Relaxed structures from a DFT study of Ba on Hf's site next to Sn on Hf's site in HfO2 (P21/c)

They can include metastable forms and reference structures, such as a clean host or a free molecule. Learned potentials proposed many of the starting structures, and made any amorphous part.

A periodic cell (BaHf46O96Sn, charge -1, net moment 1 μB), relaxed in HSE06:
144
Lattice="-4.2463 10.3485 -5.2284 4.2463 10.3485 5.2284 11.134 -5.1742 -5.2284" pbc="T T T"
Hf 7.769 7.553 -8.91
O 6.384 6.255 -8.011
O 6.766 9.142 -7.837
O 6.716 3.835 -7.7
O 2.585 6.777 -7.21
O 8.533 1.726 -7.044
O 8.557 6.893 -7.033
Hf 5.142 2.778 -6.75
Hf 0.027 7.994 -6.762
Ba 4.8 7.705 -6.637
Hf 7.362 0.22 -6.337
Hf 7.419 5.365 -6.303
Hf 7.277 10.493 -6.322
Hf 2.193 10.623 -6.304
O 9.107 -0.814 -6.122
Sn 2.19 5.167 -6.121
O 9.105 4.279 -6.025
O 4.024 4.366 -6.045
O -1.188 9.471 -6.026
O 9.054 9.476 -6.031
O 3.926 9.801 -6.003
O 10.892 -3.849 -5.357
O 5.759 1.303 -5.357
O 10.93 6.508 -5.352
O 10.9 1.322 -5.341
O 0.632 6.432 -5.348
O 0.598 11.71 -5.333
O 5.779 11.719 -5.325
O 10.903 11.683 -5.342
O 6.259 3.77 -5.107
O 5.985 6.294 -5.108
O 1.125 9 -5.13
O 6.313 9.097 -4.976
O 3.045 6.104 -4.481
O 8.084 0.884 -4.444
O 8.253 6.127 -4.441
O -2.162 11.215 -4.434
O 8.109 11.259 -4.431
O 2.875 11.247 -4.334
Hf 9.806 10.147 -4.164
Hf 9.8 -0.259 -4.143
Hf 4.759 4.947 -4.086
Hf 9.842 4.959 -4.135
Hf -0.461 10.138 -4.148
Hf 4.654 10.186 -4.142
Hf 9.822 15.285 -4.148
O 8.507 -1.707 -3.687
Hf 12.01 2.34 -3.689
Hf 6.923 2.358 -3.707
Hf 12.029 7.545 -3.712
Hf 1.781 7.552 -3.706
Hf 6.928 7.553 -3.691
Hf 1.723 12.741 -3.69
Hf 6.93 12.72 -3.712
Hf 12.027 12.733 -3.69
O 3.503 8.622 -3.451
O 3.466 3.475 -3.421
O 8.628 3.478 -3.418
O -1.623 8.627 -3.418
O 8.638 8.664 -3.409
O -1.598 13.787 -3.428
O 3.477 13.804 -3.416
O 8.631 13.809 -3.404
O 5.05 16.972 -2.991
O 5.3 1.313 -2.75
O 10.401 1.267 -2.72
O 0.201 6.429 -2.736
O 10.49 6.427 -2.743
O 5.31 6.451 -2.669
O 0.191 11.596 -2.721
O 10.459 11.59 -2.727
O 5.325 11.659 -2.723
O 5.792 -1.177 -2.546
O 0.679 3.92 -2.511
O 5.804 3.947 -2.491
O 10.948 3.909 -2.491
O 0.693 9.085 -2.513
O 5.778 9.11 -2.451
O 10.96 9.093 -2.525
O 0.685 14.287 -2.491
O 5.749 14.376 -2.467
O 2.514 1.708 -1.804
O 12.749 1.675 -1.82
O 7.583 1.818 -1.787
O 2.51 6.884 -1.834
O 7.653 6.885 -1.819
O 12.769 6.9 -1.798
O 2.476 12.097 -1.773
O 7.621 12.095 -1.797
O 2.514 17.258 -1.79
Hf 9.353 8.002 -1.569
Hf -0.887 2.798 -1.527
Hf 4.226 2.814 -1.534
Hf 9.359 2.799 -1.531
Hf -0.868 7.958 -1.529
Hf 4.233 7.981 -1.523
Hf 4.189 13.134 -1.531
Hf -0.891 13.156 -1.521
Hf 1.33 0.203 -1.07
Hf 1.326 5.378 -1.088
Hf 6.44 5.415 -1.074
Hf 11.608 5.379 -1.104
Hf 1.329 10.553 -1.087
Hf 6.437 10.572 -1.084
Hf 1.34 15.75 -1.087
O 3.051 4.313 -0.808
O 8.168 4.318 -0.807
O 13.311 4.284 -0.816
O 3.054 9.486 -0.812
O 8.133 9.469 -0.802
O 3.058 14.662 -0.794
O 10.034 6.503 -0.203
O 4.872 6.524 -0.093
O 4.857 11.673 -0.107
O 10.428 9.047 0.028
O 0.246 3.823 0.069
O 5.36 3.862 0.111
O 10.487 3.854 0.126
O 0.272 8.999 0.107
O 5.353 9.025 0.137
O 5.356 14.134 0.142
O 0.245 14.195 0.106
O 0.245 19.359 0.119
O 2.071 6.038 0.793
O 12.33 6.029 0.815
O 7.184 6.064 0.796
O 2.063 11.189 0.823
O 7.188 11.239 0.796
O 2.057 16.374 0.828
Hf 8.881 4.929 1.049
Hf 3.785 4.965 1.09
Hf 3.778 10.12 1.098
Hf 8.901 10.164 1.08
Hf 3.754 15.311 1.109
Hf 11.089 7.582 1.329
Hf 6.015 7.571 1.553
Hf 6.013 12.689 1.563
O 2.604 8.603 1.804
O 7.686 8.705 1.841
O 2.635 13.761 1.782
O 4.446 6.428 2.509
O 4.449 11.586 2.509
O 4.9 9.084 2.744
Hf 3.326 7.946 3.693

A periodic cell (BaHf46O96Sn, charge -2), relaxed in HSE06:
144
Lattice="-4.2463 10.3485 -5.2284 4.2463 10.3485 5.2284 11.134 -5.1742 -5.2284" pbc="T T T"
Hf 7.789 7.548 -8.928
O 6.42 6.24 -8.031
O 6.821 9.173 -7.859
O 6.717 3.825 -7.691
O 2.87 6.755 -7.165
O 8.536 1.716 -7.041
O 8.556 6.898 -7.027
Hf 0.026 7.943 -6.81
Hf 5.142 2.773 -6.741
Ba 4.944 7.779 -6.647
Hf 7.359 0.205 -6.319
Hf 7.423 5.355 -6.298
Hf 7.291 10.52 -6.32
Hf 2.191 10.606 -6.296
Sn 2.22 5.224 -6.178
O 9.111 -0.821 -6.121
O 4.01 4.308 -6.002
O 9.109 4.278 -6.02
O -1.187 9.456 -6.026
O 9.061 9.483 -6.03
O 3.933 9.815 -5.989
O 10.905 -3.855 -5.371
O 0.646 6.441 -5.369
O 5.759 1.296 -5.349
O 10.901 1.324 -5.348
O 10.93 6.511 -5.349
O 0.602 11.702 -5.332
O 5.782 11.733 -5.32
O 10.902 11.683 -5.338
O 6.275 3.763 -5.105
O 5.993 6.281 -5.089
O 1.131 8.994 -5.132
O 6.352 9.132 -4.94
O 8.091 0.892 -4.443
O 3.023 6.062 -4.428
O 8.264 6.134 -4.435
O -2.147 11.214 -4.442
O 8.125 11.286 -4.441
O 2.872 11.244 -4.319
Hf -0.449 10.122 -4.16
Hf 9.8 10.148 -4.155
Hf 9.822 15.284 -4.151
Hf 9.792 -0.272 -4.143
Hf 4.748 4.941 -4.086
Hf 9.846 4.958 -4.128
Hf 4.658 10.192 -4.133
O 8.498 -1.692 -3.674
Hf 12.002 2.339 -3.692
Hf 6.923 2.355 -3.699
Hf 1.792 7.546 -3.72
Hf 12.032 7.547 -3.708
Hf 6.938 7.553 -3.672
Hf 1.731 12.748 -3.684
Hf 6.92 12.742 -3.712
Hf 12.029 12.725 -3.684
O 3.511 8.619 -3.455
O 3.474 3.458 -3.406
O 8.626 3.483 -3.414
O -1.629 8.63 -3.411
O 8.647 8.666 -3.392
O -1.584 13.776 -3.434
O 3.473 13.817 -3.409
O 8.63 13.821 -3.391
O 4.974 16.95 -3.01
O 5.305 1.296 -2.744
O 10.395 1.274 -2.716
O 0.202 6.431 -2.749
O 10.492 6.429 -2.734
O 5.309 6.454 -2.664
O 0.194 11.596 -2.72
O 10.465 11.578 -2.722
O 5.326 11.663 -2.723
O 5.78 -1.196 -2.531
O 0.684 3.923 -2.522
O 5.798 3.938 -2.492
O 10.948 3.91 -2.492
O 0.693 9.085 -2.516
O 10.967 9.085 -2.508
O 0.683 14.29 -2.487
O 5.764 14.363 -2.476
O 5.777 9.112 -2.443
O 2.512 1.704 -1.811
O 12.753 1.682 -1.827
O 7.578 1.822 -1.775
O 2.495 6.902 -1.822
O 7.651 6.894 -1.804
O 12.784 6.89 -1.814
O 2.478 12.108 -1.766
O 7.632 12.076 -1.815
O 2.475 17.267 -1.792
Hf -0.879 2.794 -1.536
Hf 4.224 2.804 -1.532
Hf 9.349 2.82 -1.516
Hf -0.867 7.956 -1.533
Hf 4.226 7.984 -1.522
Hf 9.369 8 -1.539
Hf -0.891 13.156 -1.519
Hf 4.202 13.154 -1.536
Hf 1.346 0.193 -1.077
Hf 1.325 5.381 -1.094
Hf 6.428 5.412 -1.078
Hf 11.606 5.384 -1.094
Hf 1.328 10.56 -1.094
Hf 6.442 10.577 -1.084
Hf 1.333 15.752 -1.085
O 3.045 4.31 -0.813
O 8.163 4.343 -0.818
O 13.309 4.275 -0.816
O 3.053 9.499 -0.821
O 8.134 9.466 -0.799
O 3.056 14.671 -0.799
O 10.039 6.495 -0.188
O 4.83 6.528 -0.102
O 4.86 11.682 -0.112
O 0.249 3.815 0.057
O 5.348 3.855 0.108
O 10.483 3.869 0.125
O 0.272 9.001 0.106
O 5.342 9.028 0.136
O 10.427 9.028 0.062
O 0.242 14.197 0.115
O 5.374 14.157 0.119
O 0.247 19.354 0.122
O 2.06 6.028 0.796
O 7.096 6.032 0.79
O 12.349 6.027 0.788
O 2.06 11.192 0.818
O 7.197 11.251 0.783
O 2.067 16.379 0.823
Hf 3.783 4.968 1.086
Hf 8.865 4.997 1.073
Hf 3.774 10.126 1.094
Hf 8.904 10.145 1.084
Hf 3.773 15.311 1.093
Hf 11.068 7.51 1.444
Hf 5.996 7.569 1.545
Hf 6.018 12.7 1.545
O 2.599 8.605 1.797
O 7.642 8.731 1.834
O 2.64 13.767 1.774
O 4.424 6.427 2.508
O 4.455 11.591 2.495
O 4.884 9.088 2.743
Hf 3.329 7.949 3.693

A periodic cell (BaHf46O96Sn, charge -1, net moment 1 μB), relaxed in DD-r2SCAN (22% exact exchange):
144
Lattice="-4.2408 10.328 -5.2028 4.2408 10.328 5.2028 11.0645 -5.164 -5.2028" pbc="T T T"
Hf 7.701 7.54 -8.862
O 6.323 6.242 -7.964
O 6.711 9.124 -7.797
O 6.665 3.83 -7.667
O 2.514 6.776 -7.16
O 8.454 1.746 -6.987
O 8.48 6.899 -6.977
Hf 5.098 2.771 -6.716
Hf 0.013 7.971 -6.725
Ba 4.733 7.683 -6.594
Hf 7.307 0.215 -6.305
Hf 7.361 5.351 -6.272
Hf 7.22 10.467 -6.288
Hf 2.164 10.595 -6.275
O 9.064 -0.787 -6.114
Sn 2.16 5.153 -6.095
O 9.063 4.294 -6.017
O 4 4.385 -6.04
O -1.181 9.472 -6.014
O 9.006 9.478 -6.017
O 3.915 9.815 -6.001
O 10.818 -3.841 -5.323
O 5.709 1.304 -5.324
O 10.824 1.319 -5.306
O 0.605 6.416 -5.314
O 10.855 6.495 -5.32
O 0.576 11.686 -5.303
O 5.731 11.7 -5.289
O 10.829 11.661 -5.309
O 6.22 3.763 -5.087
O 5.937 6.285 -5.08
O 1.116 8.977 -5.112
O 6.272 9.075 -4.956
O 8.015 0.855 -4.399
O 3.003 6.072 -4.448
O 8.186 6.089 -4.395
O -2.177 11.171 -4.392
O 8.041 11.216 -4.385
O 2.83 11.19 -4.291
Hf 9.742 -0.257 -4.12
Hf 4.723 4.938 -4.068
Hf 9.786 4.949 -4.115
Hf -0.468 10.119 -4.126
Hf 9.747 10.129 -4.141
Hf 4.621 10.167 -4.121
Hf 9.763 15.258 -4.124
O 8.477 -1.737 -3.701
Hf 11.94 2.336 -3.67
Hf 6.876 2.356 -3.687
Hf 1.758 7.536 -3.688
Hf 6.881 7.54 -3.672
Hf 11.959 7.532 -3.694
Hf 1.704 12.714 -3.673
Hf 6.881 12.699 -3.69
Hf 11.957 12.709 -3.672
O 3.493 8.58 -3.459
O 3.452 3.447 -3.425
O 8.593 3.444 -3.422
O -1.607 8.583 -3.422
O 8.601 8.623 -3.411
O -1.588 13.74 -3.427
O 3.467 13.748 -3.419
O 8.594 13.758 -3.406
O 4.997 16.927 -2.972
O 5.26 1.303 -2.73
O 10.337 1.259 -2.699
O 0.187 6.411 -2.715
O 5.269 6.432 -2.652
O 10.425 6.411 -2.723
O 0.177 11.57 -2.702
O 5.284 11.628 -2.703
O 10.393 11.565 -2.707
O 5.77 -1.178 -2.543
O 0.674 3.912 -2.502
O 5.774 3.937 -2.486
O 10.893 3.901 -2.484
O 0.689 9.067 -2.506
O 10.906 9.078 -2.518
O 0.681 14.258 -2.485
O 5.722 14.347 -2.462
O 5.748 9.09 -2.444
O 2.482 1.724 -1.777
O 12.668 1.692 -1.791
O 7.52 1.841 -1.757
O 2.479 6.887 -1.809
O 7.594 6.892 -1.789
O 12.683 6.91 -1.765
O 7.56 12.097 -1.764
O 2.484 17.243 -1.76
O 2.443 12.093 -1.744
Hf 9.305 7.98 -1.562
Hf -0.887 2.787 -1.515
Hf 4.202 2.803 -1.526
Hf 9.31 2.787 -1.523
Hf -0.868 7.938 -1.519
Hf 4.209 7.961 -1.515
Hf -0.89 13.126 -1.512
Hf 4.165 13.103 -1.521
Hf 1.321 0.198 -1.063
Hf 1.314 5.362 -1.081
Hf 6.403 5.399 -1.069
Hf 11.546 5.363 -1.097
Hf 1.317 10.527 -1.082
Hf 6.4 10.546 -1.078
Hf 1.329 15.714 -1.081
O 3.049 4.323 -0.822
O 8.14 4.329 -0.824
O 13.26 4.299 -0.83
O 3.051 9.487 -0.828
O 8.106 9.472 -0.818
O 3.055 14.651 -0.807
O 9.976 6.488 -0.195
O 4.841 6.512 -0.088
O 4.824 11.65 -0.099
O 10.383 9.025 0.023
O 0.251 3.812 0.068
O 5.34 3.849 0.106
O 10.443 3.843 0.118
O 0.28 8.975 0.102
O 5.333 9.004 0.132
O 5.337 14.102 0.136
O 0.25 14.162 0.1
O 0.25 19.317 0.115
O 2.05 6.005 0.807
O 7.135 6.027 0.811
O 12.254 5.991 0.834
O 2.038 11.141 0.84
O 7.139 11.194 0.811
O 2.031 16.314 0.847
Hf 8.842 4.916 1.039
Hf 3.772 4.956 1.087
Hf 3.764 10.101 1.095
Hf 8.863 10.145 1.074
Hf 3.739 15.279 1.107
Hf 11.037 7.566 1.323
Hf 5.99 7.557 1.546
Hf 5.984 12.665 1.556
O 2.612 8.563 1.778
O 7.668 8.668 1.816
O 2.645 13.705 1.754
O 4.427 6.411 2.503
O 4.427 11.559 2.505
O 4.891 9.066 2.727
Hf 3.322 7.927 3.677

A periodic cell (BaHf46O96Sn, charge -2), relaxed in DD-r2SCAN (22% exact exchange):
144
Lattice="-4.2408 10.328 -5.2028 4.2408 10.328 5.2028 11.0645 -5.164 -5.2028" pbc="T T T"
Hf 7.725 7.534 -8.882
O 6.363 6.225 -7.985
O 6.767 9.153 -7.819
O 6.67 3.82 -7.659
O 2.761 6.809 -7.079
O 8.46 1.734 -6.985
O 8.482 6.904 -6.973
Hf 0.019 7.918 -6.774
Hf 5.099 2.768 -6.708
Ba 4.882 7.75 -6.607
Hf 7.306 0.201 -6.287
Hf 7.369 5.341 -6.266
Hf 7.236 10.493 -6.287
Hf 2.164 10.579 -6.27
Sn 2.188 5.216 -6.151
O 9.068 -0.795 -6.112
O 3.995 4.347 -6.01
O 9.068 4.291 -6.011
O -1.178 9.455 -6.017
O 9.016 9.484 -6.017
O 3.923 9.829 -5.988
O 10.832 -3.847 -5.337
O 5.711 1.299 -5.318
O 10.827 1.32 -5.313
O 0.613 6.424 -5.33
O 10.857 6.498 -5.318
O 0.583 11.678 -5.303
O 5.736 11.712 -5.285
O 10.83 11.661 -5.306
O 6.236 3.756 -5.086
O 5.951 6.27 -5.06
O 1.123 8.971 -5.115
O 6.312 9.108 -4.924
O 8.024 0.864 -4.398
O 2.977 6.023 -4.388
O 8.201 6.096 -4.39
O -2.159 11.17 -4.403
O 8.058 11.241 -4.395
O 2.828 11.185 -4.276
Hf 9.736 -0.27 -4.12
Hf 4.713 4.934 -4.068
Hf 9.794 4.949 -4.108
Hf -0.454 10.102 -4.14
Hf 9.744 10.13 -4.133
Hf 4.626 10.172 -4.114
Hf 9.767 15.255 -4.128
O 8.466 -1.721 -3.684
Hf 11.935 2.335 -3.673
Hf 6.877 2.354 -3.68
Hf 1.77 7.531 -3.704
Hf 6.893 7.54 -3.654
Hf 11.964 7.533 -3.69
Hf 1.714 12.72 -3.669
Hf 6.874 12.721 -3.691
Hf 11.961 12.7 -3.667
O 3.503 8.575 -3.466
O 3.465 3.425 -3.417
O 8.593 3.448 -3.418
O -1.612 8.587 -3.415
O 8.612 8.624 -3.395
O -1.572 13.73 -3.434
O 3.465 13.759 -3.415
O 8.598 13.765 -3.397
O 4.927 16.902 -2.998
O 5.267 1.291 -2.726
O 10.333 1.267 -2.696
O 0.188 6.412 -2.727
O 10.43 6.413 -2.715
O 0.181 11.569 -2.703
O 5.288 11.633 -2.704
O 10.4 11.554 -2.701
O 5.269 6.435 -2.648
O 5.751 -1.188 -2.531
O 0.681 3.915 -2.514
O 5.77 3.932 -2.488
O 10.896 3.904 -2.483
O 0.691 9.067 -2.51
O 10.915 9.07 -2.501
O 0.682 14.261 -2.482
O 5.74 14.339 -2.47
O 5.749 9.093 -2.438
O 2.482 1.721 -1.784
O 12.674 1.699 -1.797
O 2.464 6.908 -1.796
O 7.593 6.902 -1.773
O 12.701 6.899 -1.778
O 7.57 12.084 -1.778
O 2.45 17.251 -1.763
O 7.517 1.845 -1.745
O 2.447 12.103 -1.738
Hf -0.878 2.783 -1.524
Hf 4.203 2.793 -1.526
Hf 9.302 2.807 -1.509
Hf -0.864 7.935 -1.524
Hf 4.204 7.964 -1.516
Hf 9.322 7.979 -1.533
Hf -0.886 13.126 -1.511
Hf 4.18 13.123 -1.528
Hf 1.339 0.187 -1.072
Hf 1.315 5.366 -1.088
Hf 6.393 5.396 -1.074
Hf 11.545 5.368 -1.085
Hf 1.319 10.534 -1.091
Hf 6.406 10.552 -1.079
Hf 1.325 15.716 -1.08
O 3.046 4.322 -0.83
O 13.261 4.291 -0.829
O 8.138 4.355 -0.838
O 3.053 9.501 -0.837
O 8.111 9.473 -0.819
O 3.055 14.659 -0.812
O 9.985 6.483 -0.183
O 4.801 6.517 -0.098
O 4.828 11.661 -0.105
O 0.256 3.804 0.055
O 5.329 3.84 0.101
O 10.439 3.857 0.118
O 0.283 8.976 0.1
O 5.325 9.008 0.13
O 10.383 9.007 0.058
O 5.358 14.127 0.112
O 0.25 14.164 0.109
O 0.256 19.312 0.117
O 2.042 5.995 0.81
O 7.045 5.989 0.805
O 12.268 5.986 0.824
O 2.038 11.144 0.835
O 7.146 11.204 0.799
O 2.043 16.317 0.842
Hf 3.773 4.959 1.081
Hf 8.825 4.983 1.062
Hf 3.763 10.107 1.09
Hf 8.866 10.129 1.078
Hf 3.76 15.28 1.091
Hf 11.012 7.5 1.438
Hf 5.974 7.554 1.539
Hf 5.99 12.677 1.536
O 2.651 13.711 1.748
O 2.609 8.565 1.771
O 7.626 8.691 1.805
O 4.407 6.41 2.502
O 4.435 11.563 2.49
O 4.877 9.07 2.725
Hf 3.327 7.93 3.677

A periodic cell (BaHf46O96Sn, charge -1, net moment 1 μB), relaxed in r2SCAN:
144
Lattice="-4.2421 10.3633 -5.2226 4.2421 10.3633 5.2226 11.0983 -5.1817 -5.2226" pbc="T T T"
Hf 7.734 7.56 -8.9
O 6.35 6.262 -7.997
O 6.743 9.153 -7.825
O 6.698 3.843 -7.694
O 2.541 6.825 -7.171
O 8.488 1.751 -7.012
O 8.511 6.924 -7.001
Hf 0.028 7.998 -6.754
Hf 5.124 2.783 -6.74
Ba 4.765 7.714 -6.62
Hf 7.333 0.22 -6.331
Hf 7.39 5.371 -6.297
Hf 7.245 10.507 -6.315
Hf 2.176 10.635 -6.301
O 9.091 -0.794 -6.137
O 4.03 4.404 -6.065
Sn 2.176 5.176 -6.12
O 9.093 4.308 -6.042
O -1.175 9.503 -6.042
O 9.035 9.511 -6.043
O 3.93 9.848 -6.022
O 10.849 -3.854 -5.345
O 5.728 1.307 -5.347
O 10.853 1.323 -5.328
O 0.608 6.441 -5.334
O 10.885 6.518 -5.343
O 0.582 11.728 -5.325
O 5.749 11.739 -5.312
O 10.858 11.701 -5.331
O 6.249 3.773 -5.104
O 5.961 6.304 -5.099
O 1.131 9.007 -5.13
O 6.299 9.104 -4.973
O 3.021 6.093 -4.455
O 8.043 0.857 -4.415
O 8.217 6.11 -4.408
O -2.172 11.208 -4.408
O 8.068 11.252 -4.399
O 2.845 11.23 -4.304
Hf 9.779 10.159 -4.156
Hf 9.772 -0.264 -4.135
Hf 4.745 4.951 -4.08
Hf 9.818 4.96 -4.128
Hf -0.46 10.147 -4.143
Hf 4.638 10.198 -4.134
Hf 9.793 15.304 -4.138
O 8.497 -1.741 -3.712
Hf 11.971 2.339 -3.685
Hf 6.899 2.358 -3.702
Hf 1.766 7.559 -3.703
Hf 6.904 7.561 -3.685
Hf 11.99 7.552 -3.71
Hf 6.902 12.737 -3.707
Hf 11.989 12.748 -3.688
Hf 1.709 12.753 -3.689
O 3.504 8.611 -3.472
O 3.465 3.458 -3.441
O 8.617 3.455 -3.437
O -1.608 8.612 -3.438
O 8.627 8.65 -3.427
O -1.587 13.786 -3.443
O 3.475 13.796 -3.434
O 8.618 13.804 -3.422
O 5 16.985 -2.993
O 5.273 1.309 -2.743
O 10.361 1.261 -2.711
O 0.188 6.432 -2.727
O 10.452 6.432 -2.735
O 5.282 6.455 -2.663
O 0.176 11.608 -2.715
O 10.418 11.603 -2.719
O 5.297 11.668 -2.716
O 5.786 -1.177 -2.552
O 0.684 3.927 -2.51
O 10.927 3.915 -2.491
O 5.796 3.953 -2.492
O 0.698 9.098 -2.515
O 5.769 9.123 -2.452
O 10.94 9.109 -2.525
O 0.69 14.308 -2.493
O 5.739 14.396 -2.476
O 2.492 1.731 -1.781
O 12.701 1.697 -1.794
O 7.543 1.846 -1.762
O 2.488 6.914 -1.812
O 7.616 6.917 -1.792
O 12.719 6.932 -1.77
O 7.582 12.141 -1.768
O 2.491 17.304 -1.764
O 2.451 12.133 -1.749
Hf 9.331 8.014 -1.566
Hf -0.884 2.8 -1.52
Hf 4.216 2.818 -1.531
Hf 9.336 2.802 -1.526
Hf -0.864 7.968 -1.524
Hf 4.222 7.994 -1.518
Hf -0.887 13.176 -1.517
Hf 4.175 13.151 -1.526
Hf 1.325 0.202 -1.07
Hf 1.317 5.386 -1.088
Hf 6.417 5.422 -1.076
Hf 11.572 5.386 -1.103
Hf 1.319 10.566 -1.088
Hf 6.414 10.588 -1.084
Hf 1.332 15.773 -1.087
O 3.055 4.338 -0.828
O 8.158 4.345 -0.83
O 13.289 4.314 -0.835
O 3.057 9.52 -0.833
O 8.125 9.507 -0.826
O 3.06 14.702 -0.813
O 9.996 6.511 -0.2
O 4.848 6.535 -0.089
O 4.831 11.689 -0.102
O 10.41 9.055 0.026
O 0.255 3.824 0.07
O 5.356 3.862 0.108
O 10.47 3.855 0.119
O 0.285 9.004 0.104
O 5.348 9.034 0.134
O 5.348 14.146 0.137
O 0.254 14.21 0.102
O 0.254 19.383 0.117
O 2.054 6.023 0.814
O 7.147 6.047 0.817
O 12.28 6.011 0.843
O 2.043 11.179 0.845
O 7.155 11.231 0.817
O 2.035 16.37 0.853
Hf 8.859 4.93 1.046
Hf 3.78 4.969 1.092
Hf 3.772 10.131 1.1
Hf 8.884 10.177 1.079
Hf 3.746 15.327 1.112
Hf 11.054 7.583 1.329
Hf 5.996 7.58 1.551
Hf 5.995 12.704 1.56
O 2.613 8.591 1.783
O 7.679 8.697 1.817
O 2.645 13.752 1.76
O 4.427 6.433 2.511
O 4.43 11.598 2.512
O 4.9 9.098 2.739
Hf 3.324 7.958 3.693

A periodic cell (BaHf46O96Sn, charge -2), relaxed in r2SCAN:
144
Lattice="-4.2421 10.3633 -5.2226 4.2421 10.3633 5.2226 11.0983 -5.1817 -5.2226" pbc="T T T"
Hf 7.758 7.555 -8.92
O 6.391 6.245 -8.018
O 6.8 9.184 -7.848
O 6.702 3.833 -7.687
O 2.765 6.868 -7.09
O 8.493 1.741 -7.009
O 8.513 6.929 -6.997
Hf 0.037 7.947 -6.801
Hf 5.124 2.781 -6.732
Ba 4.912 7.777 -6.635
Hf 7.332 0.207 -6.314
Hf 7.398 5.361 -6.291
Hf 7.261 10.532 -6.313
Hf 2.177 10.619 -6.295
Sn 2.2 5.241 -6.179
O 9.096 -0.8 -6.136
O 9.098 4.306 -6.036
O 4.025 4.374 -6.041
O -1.171 9.486 -6.046
O 9.045 9.517 -6.043
O 3.938 9.858 -6.011
O 10.863 -3.86 -5.358
O 5.728 1.303 -5.341
O 10.856 1.324 -5.334
O 0.613 6.45 -5.346
O 10.887 6.52 -5.34
O 0.588 11.719 -5.326
O 10.859 11.702 -5.328
O 5.754 11.751 -5.308
O 6.264 3.766 -5.103
O 5.975 6.29 -5.078
O 1.137 9.002 -5.134
O 6.339 9.136 -4.942
O 8.051 0.866 -4.414
O 2.994 6.045 -4.398
O 8.231 6.117 -4.403
O -2.154 11.207 -4.419
O 8.085 11.276 -4.407
O 2.844 11.225 -4.291
Hf -0.447 10.131 -4.157
Hf 9.768 -0.276 -4.136
Hf 4.734 4.948 -4.081
Hf 9.825 4.96 -4.121
Hf 4.644 10.202 -4.129
Hf 9.776 10.16 -4.148
Hf 9.798 15.3 -4.142
O 8.49 -1.727 -3.699
Hf 11.967 2.338 -3.688
Hf 6.899 2.356 -3.696
Hf 1.778 7.554 -3.719
Hf 6.915 7.563 -3.668
Hf 11.995 7.554 -3.704
Hf 11.992 12.74 -3.683
Hf 1.719 12.758 -3.685
Hf 6.894 12.758 -3.708
O 3.514 8.606 -3.479
O -1.571 13.776 -3.45
O 3.478 3.435 -3.436
O 8.618 3.459 -3.434
O -1.611 8.615 -3.432
O 8.639 8.651 -3.412
O 3.474 13.805 -3.429
O 8.623 13.809 -3.414
O 4.94 16.951 -3.008
O 5.28 1.298 -2.739
O 10.358 1.269 -2.708
O 0.189 6.434 -2.737
O 10.455 6.434 -2.725
O 5.281 6.459 -2.659
O 0.18 11.606 -2.715
O 10.425 11.593 -2.713
O 5.3 11.671 -2.717
O 5.768 -1.186 -2.543
O 0.69 3.929 -2.522
O 5.792 3.947 -2.495
O 10.93 3.918 -2.489
O 0.7 9.099 -2.518
O 10.948 9.101 -2.508
O 0.691 14.311 -2.49
O 5.757 14.383 -2.485
O 5.77 9.125 -2.446
O 2.492 1.729 -1.789
O 12.707 1.705 -1.8
O 7.541 1.85 -1.751
O 2.473 6.933 -1.8
O 7.615 6.928 -1.777
O 12.734 6.923 -1.779
O 7.591 12.129 -1.78
O 2.461 17.31 -1.769
O 2.455 12.143 -1.744
Hf -0.875 2.796 -1.529
Hf 4.217 2.808 -1.532
Hf 9.328 2.821 -1.513
Hf -0.86 7.965 -1.528
Hf 4.217 7.996 -1.519
Hf 9.347 8.012 -1.537
Hf -0.884 13.176 -1.515
Hf 4.19 13.17 -1.533
Hf 1.343 0.192 -1.078
Hf 1.319 5.389 -1.094
Hf 6.407 5.419 -1.08
Hf 11.571 5.391 -1.089
Hf 1.32 10.574 -1.096
Hf 6.42 10.593 -1.085
Hf 1.329 15.775 -1.086
O 3.053 4.338 -0.837
O 13.291 4.308 -0.834
O 8.156 4.37 -0.845
O 3.058 9.533 -0.841
O 8.13 9.509 -0.827
O 3.06 14.709 -0.817
O 10.004 6.507 -0.184
O 4.807 6.541 -0.1
O 4.834 11.701 -0.108
O 0.261 3.816 0.057
O 5.344 3.853 0.101
O 10.467 3.869 0.119
O 0.287 9.005 0.102
O 5.34 9.038 0.131
O 10.41 9.038 0.061
O 0.254 14.211 0.112
O 5.369 14.172 0.113
O 0.26 19.378 0.119
O 2.046 6.014 0.816
O 7.058 6.008 0.809
O 12.294 6.005 0.839
O 2.042 11.182 0.841
O 7.16 11.239 0.805
O 2.046 16.372 0.848
Hf 3.782 4.972 1.086
Hf 8.843 4.993 1.067
Hf 3.771 10.137 1.096
Hf 8.885 10.161 1.082
Hf 3.766 15.328 1.098
Hf 11.033 7.523 1.442
Hf 5.984 7.576 1.543
Hf 6 12.716 1.54
O 2.611 8.594 1.777
O 7.643 8.714 1.804
O 2.651 13.757 1.753
O 4.409 6.431 2.51
O 4.437 11.602 2.498
O 4.888 9.102 2.737
Hf 3.33 7.962 3.693
